Formula  Symmetry  System  Functional  Remark  Result
ordered Be₂Hf₀.₅Zr₀.₅  C2/m, No. 12  -  optB86b-vdW  -  N(E) within ~0.4 eV of EF 0.640 states/eV per atom
In2Ga3P5  C2  neutral P vacancy (site 2 of 3), 30-atom cell, from the pure elements  PBEsol  -  E_form 3.09 eV
ordered MoSe₁.₅Te₀.₅  P-6m2, No. 187  bromine-on-tellurium substitution (Br_Te), 1 in every 6 substituted  r2SCAN+D3(BJ)  -  substitution energy E_sub 0.17 eV
PdAu₃  Pmm2, No. 25  neutral oxygen in an interstitial position (Oᵢ), 32-site supercell  BEEF-vdW  -  N(E) within ~0.4 eV of EF 0.389 states/eV per atom
spinel GeCu₂O₄  I4₁/amd, No. 141  selenium-on-copper substitution (Se_Cu), 1 in every 8 substituted  HSE06  not the ground state  calculated largest energy gap near the Fermi level 2.030 eV; calculated gap between the highest occupied and lowest unoccupied levels 2.030 eV; maximum local spin moment 0.761 Bohr magnetons
SiSTe  P21/c  -  HSE06+D3  -  calculated bandgap energy 2.81 eV
Nb₂VSe₄(010) slab  C2/m, No. 12  3.4-Å-thick slab  PBEsol  not the ground state  workfunction 4.54 eV
Y2ScWHf3N8  C2/m  -  OFR2  doubtful: it includes the strain energy of another functional's geometry  alloy formation enthalpy from the R-3m parent compounds Sc₃WHf₃N₈ and Y₃WHf₃N₈ 14.93 meV/atom
Co₃Al(11-20) slab  P-6m2, No. 187  5.1-Å-thick slab  r2SCAN  doubtful: it includes the strain energy of another functional's geometry  surface energy per unit area 2.09 J m-2
alpha-Cr₅Al₈  R3m, No. 160  molybdenum-on-chromium substitution (Mo_Cr) (next to 3 Al and 9 Cr), 1 in every 10 substituted  r2SCAN  doubtful  N(E) within ~0.4 eV of EF 0.579 states/eV per atom; degree of spin polarisation around EF -7.96 %; total spin magnetic moment of the cell 6.595 Bohr magnetons; maximum local spin moment 2.749 Bohr magnetons
Rb2NaInF6  Fm-3m  neutral Li interstitial, 30-atom cell  EV93  doubtful: a missing or small moment may come from starting with too little spin, or none  calculated largest energy gap near the Fermi level 5.119 eV; calculated gap between the highest occupied and lowest unoccupied levels 0.000 eV
TiMo₂TaS₈  P-6m2, No. 187  rhenium-on-molybdenum substitution (Re_Mo), 1 in every 6 substituted  MACE-MPA-0 (machine-learned potential)  doubtful: it includes the strain energy of another functional's geometry  substitution energy E_sub 1.31 eV
NaRaIrH6  F-43m  neutral Ir-on-Na antisite, 36-atom cell, from the pure elements  PBEsol  -  E_form 7.17 eV
Pt₆Cu₅Al  C2/m, No. 12  -  r2SCAN  -  N(E) within ~0.4 eV of EF 0.570 states/eV per atom
In2Ga3AsSb4  Imm2  (100) surface, 8.7 Å film  WC  doubtful: it includes the strain energy of another functional's geometry  surface energy per unit area 0.50 J m-2
MgZn₄CdHg₄Se₄Te₆  P1, No. 1  -  LDA  -  average electron effective mass 0.04 m_0
NbAl8  R3m  far pair  vdW-DF3-opt1  -  N(E) within ~0.4 eV of EF 0.443 states/eV per atom
VAu8  I4/mmm  -  HSE06  not the ground state  calculated bandgap energy 0.00 eV
ScMn₂Al₅(100) slab  I4/mmm, No. 139  3.9-Å-thick slab  r2SCAN  -  degree of spin polarisation around EF -15.98 %; maximum local spin moment 4.041 Bohr magnetons
Ti₂CoPd  Cmmm, No. 65  -  optB86b-vdW  -  N(E) within ~0.4 eV of EF 1.214 states/eV per atom
NbWMo4  Cmm2  (100) surface, 4.7 Å film  r2SCAN  -  mean NN distance 2.509 Å; slab thickness d between the centres of the outermost atoms 3.225 Å; closest atom–atom distance 2.399 Å
TiCoAgAl  P4mm  (110) surface, 4.0 Å film  PET-OMat-S (machine-learned potential)  -  surface energy per unit area 1.39 J m-2
Ti₇WCu₈  Amm2, No. 38  neutral titanium vacancy (V_Ti) (site 2 of 5), 32-site supercell  r2SCAN  -  N(E) within ~0.4 eV of EF 0.729 states/eV per atom
Hf₃SSe₂Te₃  R3, No. 146  two-dimensional structure, 2 monolayers  rev-vdW-DF2  doubtful  workfunction 4.94 eV